According to GFN1-xTB (tight binding), trigonal W4S5Se3 (#156) has an atomic volume of 17.6 Å³ per atom. According to HSE06@PBE, GaAlAs2 (P3m1) has a calculated smallest direct gap of 1.488 eV.